First-principles data

α-cristobalite SiO2(101) with 4.9 single silanols per nm², reaction O-H* + V(NMe2)4 → O-V(NMe2)3* + HNMe2 (first ligand exchange), 1.63 nm² cell by r²SCAN+rVV10 (remark: this method missed its lab check on barriers; a lower path may exist) -> activation barrier relative to the adsorbed state 0.10 eV, E$_{TS}$ − E(separated reactants) -0.88 eV, barrier for the back reaction of the adsorbed products 0.42 eV, E$_a$,overall incl. desorption (largest energy increase from any state to a later one) 0.30 eV